Q: What does r2SCAN+rVV10 give for ZnGeCl (P-3m1)?
A: The volume is 23.1 Å³ per atom.